First-principles data

Crystal & Functional & Remark & Reaction energy (each species adsorbed separately) [eV] \\
\hline
step in which adsorbed Al(C$_2$H$_5$)$_2$ and adsorbed Ta(CH$_3$)$_3$Cl$_2$ react to give adsorbed Al(C$_2$H$_5$)$_2$Cl and adsorbed Ta(CH$_3$)$_3$Cl on Al-terminated Al$_3$Ta(110) & optB88-vdW//rev-vdW-DF2 & this method puts whole depositions too far uphill; an adsorbed state has a lower form, perhaps behind a barrier & -2.10 \\
the reaction SiHCl3* → SiCl3* + H* on Si-terminated TiSi(210) (axes b < c < a) & rev-vdW-DF2 & not checked against measurements & -0.38 \\